DFT results

Formula & Symmetry & Case & Theory & Remark & Result & experiment \\
\hline
Ti5V3B8C4 & R-3m & - & r²SCAN & - & ΔH_f -0.92 eV/atom & - \\
Pt12Cu8Be & C2/m, monoclinic & - & r²SCAN & - & shear modulus G 75 GPa; modulus of elasticity 203 GPa & - \\
PbLa2S4 & Fd-3m & - & r²SCAN & - & magnetic moment per atom 0.00 μB/atom & - \\
RbGd2H2S2 & R-3m, rhombohedral & (01-15) surface plane & r²SCAN & - & E_vac − E_F 2.55 eV & - \\
NiCr2O4 & R-3m, rhombohedral & - & r2SCAN+U & the magnetic order is undecided & spontaneous magnetization 0.00 T & NiCr2O4 (phase not stated): saturation moment per atom = 0.043 μB (saturation magnetisation at low temperature) \\
MoGe2 & Fddd, orthorhombic & - & r²SCAN & - & shear modulus G 76 GPa; modulus of elasticity 194 GPa & - \\
CdInSbTe & R3m, rhombohedral & (01-18) surface plane & r2SCAN+rVV10 & - & surface energy 0.46 J/m^2 & - \\
Ti4CuO2 & P6_3/mmc, hexagonal & (10-12) surface plane & r²SCAN & - & surface energy 1.62 J/m^2 & - \\
TiTa5C4 & C2/m & - & r²SCAN & - & volume per atom 12.6 A^3/atom & - \\
Ba2BiInSe5 & Cmc2_1, orthorhombic & - & r2SCAN+rVV10 & - & magnetic moment per atom 0.00 μB/atom & - \\
CuV4S8 & F-43m, cubic & spin-restricted & r²SCAN & - & ΔH_f -0.94 eV/atom & - \\
CsNaBa2Hg2Te2Se2F2 & Cm, monoclinic & - & r2SCAN+rVV10 & - & ρ 5.96 g/cm³; cohesion energy 3.53 eV/atom & - \\